{"formula": "trigonal Cd2Zn6S5Se3", "sg": "P3m1, #156", "case": "+0.5% isotropic strain within the (11-20) plane", "xc": "Stillinger-Weber (force field)", "average volume per atom [Å³/atom]": 22}
{"formula": "Na2TlIn", "sg": "F-43m", "xc": "PBE+D3(BJ)", "density of electronic states g(E) within roughly 0.2 eV on either side of the Fermi level [states/eV per atom]": 0.257, "mean magnitude of the group velocity on the Fermi surface [10⁵ m/s]": 7.620}
{"formula": "tetragonal Ca2SrZr3O9", "sg": "P4/mmm, #123", "xc": "DFT-PBE", "remark": "doubtful", "hole effective mass mh* harmonically averaged over directions [m₀]": 1.343}
{"formula": "tetragonal K2NaScF6", "sg": "P4/mmm, #123", "case": "-0.8% isotropic strain within the (110) plane", "xc": "DFT (LDA)", "remark": "doubtful", "hole effective mass mh* harmonically averaged over directions [m₀]": 8.890}
{"formula": "monoclinic In2GeSiO7", "sg": "Cm, #8", "case": "-0.8% isotropic strain within the (100) plane", "xc": "SevenNet-0 (machine-learned potential)", "strain-induced change in total energy [meV atom⁻¹]": 0.970, "mean in-plane normal stress in the tension-positive convention [GPa]": -1.509}
{"formula": "hexagonal BN", "xc": "HSE06@PBE", "calculated electronic band gap [eV]": 4.8, "experiment": "band gap 6.1 eV (h-BN)"}
{"formula": "rhombohedral GaBP2", "sg": "R3m, #160", "case": "+1% uniaxial strain parallel to [0001]", "xc": "DFT-PBEsol", "remark": "without LO-TO splitting", "highest optical phonon frequency at Γ [cm-1]": 710}
{"formula": "orthorhombic Ba2InNiO5", "sg": "Fmmm, #69", "xc": "DFT-r2SCAN", "magnetic moment per atom [μB/atom]": 0.2}
{"formula": "La3AlO6", "sg": "Pm", "xc": "SevenNet-l3i5 (machine-learned potential)", "incompressibility [GPa]": 125}
{"formula": "cubic K2InCoF6", "sg": "Fm-3m, #225", "xc": "DFT (LDA)", "density of electronic states g(E) within roughly 0.2 eV on either side of the Fermi level [states/eV per atom]": 0.885, "spin polarisation of the electronic states near the Fermi level [%]": -92.71, "maximum spin magnetic moment on a single atom [μ_B]": 2.417}
{"formula": "cubic La2FeAlO6", "sg": "Fm-3m, #225", "xc": "MACE-MPA-0 (machine-learned potential)", "lowest q = 0 optical phonon frequency ν_opt (minus sign if imaginary) [cm-1]": -189.7}
{"formula": "cubic CsLiMoO4", "xc": "DFT-PBE", "cell length a [Å]": 8.521, "ρ [g/cm3]": 3.218, "average nearest-neighbour interatomic distance [Å]": 2.048}
{"formula": "orthorhombic AsGaAlSb3", "sg": "Imm2, #44", "xc": "PW91", "enthalpy of formation [eV/atom]": 0.0}
{"formula": "monoclinic In4GaScN6", "sg": "Cm, #8", "case": "with the lattice vectors of In4GaAlN6", "xc": "DFT-r2SCAN", "hole effective mass mh* harmonically averaged over directions [m₀]": 0.518}
{"formula": "TaGeSi", "sg": "I4mm", "xc": "DFT-PBE", "average volume per atom [Å³/atom]": 16}
{"formula": "orthorhombic CrTiZrN3", "sg": "Imm2, #44", "xc": "DFT-PBE", "magnetic moment per atom [μB/atom]": 0.4}